{"formula": "Cs6InSb3", "sg": "No. 11", "xc": "r2SCAN+rVV10", "density [g/cm³]": 4.71, "energy above competing phases [meV/atom]": -45, "cohesive energy [eV/atom]": 2.21}
{"formula": "ScGeBO5", "sg": "P21/c", "xc": "r²SCAN", "magnetic moment [μB/atom]": 0.0}